Ti3W5 (C2) by SevenNet-l3i5 (machine-learned potential) -> bulk modulus B_0 203 GPa
Y4Zr3ScP4 (C2/m) by MACE-MPA-0 (machine-learned potential) -> bulk modulus B_0 93 GPa
LaYGa2 (P4/mmm) by DFT (PBEsol) -> bulk modulus B_0 65 GPa
hexagonal La2LuScO6 (P-6m2) by DFT (PBEsol) -> bulk modulus B_0 113 GPa
monoclinic PbMg4S3Se2 (C2/m) by PET-OMat-S (machine-learned potential) -> bulk modulus B_0 52 GPa
rhombohedral KLi2Bi (R-3m) by DFT (PBEsol) -> bulk modulus B_0 15 GPa
Ag2SiS3 (Cc) by HISS -> bulk modulus B_0 56 GPa
tetragonal BePbN2 (I-42d) by DFT-LDA -> bulk modulus B_0 153 GPa
orthorhombic Ga2Al3P3Sb2 (Imm2) by PET-OMAD-S (machine-learned potential) -> bulk modulus B_0 66 GPa
tetragonal TiAuAl2 (P4/mmm) by DFT (PBEsol) -> bulk modulus B_0 136 GPa
hexagonal Ti6PtAs2 (P-62m) by DFT (PBEsol) -> bulk modulus B_0 154 GPa
Ru4NiPd3Si4 (I-42m) by DFT (r2SCAN) (remark: doubtful: the cell is unstable against strain in DFT) -> bulk modulus B_0 200 GPa
trigonal In2GaAlSb4 (P3m1) by DFT (PBEsol) -> bulk modulus B_0 47 GPa
Mg2Cd2SSe2Te (Amm2) by DFT (r2SCAN) -> bulk modulus B_0 48 GPa
trigonal CrCdInF6 (P312) by hybrid DFT (HSE06) -> bulk modulus B_0 31 GPa
monoclinic Sr5ZnO6 (C2/m) by rigid-ion Morse (force field) -> bulk modulus B_0 75 GPa
tetragonal Ba2ScTaO6 (P4/mmm) by MACE-MPA-0 (machine-learned potential) -> bulk modulus B_0 144 GPa
tetragonal Ag2RbPS4 (I-42m) by DFT (PBEsol) -> bulk modulus B_0 45 GPa
CaRh3SnGe (P-6m2) by hybrid DFT (HSE06) -> bulk modulus B_0 136 GPa
cubic MnRu2As (Fm-3m) by DFT (PBEsol) -> bulk modulus B_0 244 GPa
orthorhombic V5Pb (Cmmm) by DFT (PBEsol) -> bulk modulus B_0 173 GPa
tetragonal LaAgO (P4/nmm) by vdW-DF -> bulk modulus B_0 47 GPa
triclinic Sr4SnSi2GeO12 (P1) by MACE-MPA-0 (machine-learned potential) -> bulk modulus B_0 56 GPa
orthorhombic Fr2CuAgTiSe4 (C222) by PET-MAD-S 1.6+D3(BJ) (machine-learned potential) -> bulk modulus B_0 29 GPa
hexagonal close-packed strontium by DFT (PBEsol) -> bulk modulus B_0 12 GPa; vs experiment: Sr (fcc, Fm-3m): bulk modulus 11.6 GPa
Rb2SO2F4 (I4/mmm) by DFT (PBEsol) -> bulk modulus B_0 20 GPa
tetragonal TaGa2Al (I-4m2) by DFT (PBEsol) -> bulk modulus B_0 144 GPa
LaGa2Ge2 (P-3m1) by DFT (PBEsol) -> bulk modulus B_0 70 GPa
tetragonal HfCoCuSi2 (I-4m2) by DFT (PBEsol) -> bulk modulus B_0 183 GPa
monoclinic In2BiSbSe4 (P2/m) by PET-OMAD-S (machine-learned potential) -> bulk modulus B_0 45 GPa
monoclinic GeHfO3 (P2_1/m) by PET-OMAD-S (machine-learned potential) -> bulk modulus B_0 94 GPa
HfZrAsP (P-6m2) by DFT (PBEsol) -> bulk modulus B_0 143 GPa